Calculations on the (11-20) surface of PtAg3Cu4 (R3m) (5.4 Å film) with r2SCAN yield a density of states within about 0.2 eV of the Fermi level of 0.354 states/eV per atom.

With optB86b-vdW, we obtain for the (010) surface of Ga3AlS6 (Cm) (7.3 Å film) (remark: doubtful: the cells may differ in a second way, such as a distortion that only some of them made, so their differences needn't come from the stated change) an ionization energy of 5.65 eV.

Calculations on AgSe3 (Im-3m) with PBE yield a volume of 21.6 Å³/atom.

Calculations on a neutral O monovacancy (site 2 of 4) in SrPbTi2O6 (Amm2) (30-atom cell, from the pure elements) with PBEsol yield a formation energy of 4.82 eV.

Calculations on the (11-20) surface of MoRh (P-6m2) (6.9 Å film) with PBEsol yield a work function of 4.32 eV.

Calculations on the (100) surface of YNi2B2C (I4/mmm) (3.5 Å film) with PBEsol yield a density of states within about 0.2 eV of the Fermi level of 0.516 states/eV per atom.

With LDA, we obtain for CaMgS2 (R-3m) a formation energy of -2.06 eV/atom.

With LDA, we obtain for TiBrCl3 (P1) (remark: doubtful) a mean electron effective mass of 3.23 m_e.

With LDA, we obtain for a 2D form of WMo2S4Se2 (Cm) (1 layer) a calculated smallest direct gap of 1.715 eV.

Calculations on a neutral K vacancy (5-fold site) in K4PtNiH4 (P4/mmm) (30-atom cell, from the pure elements) with PBE (remark: doubtful: it includes the strain energy of another functional's geometry) yield a formation energy of 0.70 eV.

With r2SCAN, we obtain for a Sn substitutional on Cd in CdZnO2 (R3m) (25% Sn) a lattice constant a of 3.351 Å, a lattice constant c of 17.41 Å, a mean distance from the doped site to its 4 nearest neighbours of 2.176 Å and a change in volume per atom of 0.673 %.

With r2SCAN, we obtain for a Ti substitutional on Nb in TaNbC2 (P4/mmm) (1 in 8) a density of states within about 0.4 eV of the Fermi level of 0.332 states/eV per atom.